Calculated properties

With r²SCAN+rVV10, we obtain for Ba6Pt2AsI3 [C2/m] a calculated energy band gap of 0.00 eV.
Calculations on the lanthanum magnesium indium telluride LaMgInTe3 [Cmcm] with DFT-HSE06 yield a calculated energy band gap of 1.71 eV.
With DFT-HSE06, we obtain for InCdPSe [R3m] a calculated energy band gap of 1.36 eV.
Calculations on the yttrium platinum arsenide YPt3As [I4mm] with DFT-HSE06 yield a calculated energy band gap of 0.00 eV.